DFT (r2SCAN) run on AuRhS₃Sn (space group Cmcm, No. 63) finished: mean interband ε2 from 800 to 2500 nm = 12
r2SCAN+U run on Sr2Ca2CoFe3O12 (space group Pm) finished: magnetisation = 0.79 T, spin polarisation at Fermi level = 100 %
DFT (r2SCAN) run on B₂BeLi₂O₅ (space group C2/c, No. 15) finished: distance to the next valence band = 0.11 eV
r2SCAN+rVV10 run on Na3TmCl6 (space group R-3) finished: electron mass (in the ab plane) = 4.2 m_e, electron mass (along c) = 7.3 m_e